Rh(111) on top of YAlO₃(001) (orthorhombic perovskite structure) by r2SCAN+rVV10 with HSE06 band edges → Ec − EF at the interface 3.83 eV
InF₃(011̄2) covered by hexagonal C(0001), fit 2 by r2SCAN+rVV10 with HSE06 band edges (remark: this method failed a lab check: a barrier's change between two metals on one substrate) → Ec − EF at the interface 0.179 eV, EF − Ev at the interface 6.26 eV
Pmmn TaNi3(100) on Pnma GeSe(100) by r2SCAN+rVV10 with HSE06 band edges (remark: this method failed a lab check: a barrier's change between two metals on one substrate) → Ec − EF at the interface 0.441 eV, EF − Ev at the interface 0.891 eV
ZnF₂(100) covered by Ag₂F(011̄1) by r2SCAN+rVV10 with HSE06 band edges (remark: this method failed a lab check: a barrier's change between two metals on one substrate) → Ec − EF at the interface 1.44 eV, EF − Ev at the interface 4.72 eV
P42/mnm RuO2(100) on R-3 Ba2BiSbO6(10-14) by r2SCAN+rVV10 with HSE06 band edges (remark: this method failed a lab check: a barrier's change between two metals on one substrate) → Ec − EF at the interface 1.61 eV, EF − Ev at the interface 1.10 eV
Y(0001) on top of LiYF₄(101) (scheelite structure) by r2SCAN+rVV10 with HSE06 band edges → Ec − EF at the interface 2.27 eV
RhSi/GaAs(001) interface by r2SCAN with HSE06 band edges (remark: this method failed a lab check: a barrier's change between two contacts on one III–V crystal; this method failed a lab check: a barrier's change between two nitrides or other such compounds on Si or Ge) → Ec − EF at the interface 0.666 eV, EF − Ev at the interface 0.560 eV
LaSi₂/BeTe(110) interface by r2SCAN with HSE06 band edges (remark: this method failed a lab check: a barrier's change between two contacts on one III–V crystal; this method failed a lab check: a barrier's change between two nitrides or other such compounds on Si or Ge) → Ec − EF at the interface 1.59 eV, EF − Ev at the interface 0.819 eV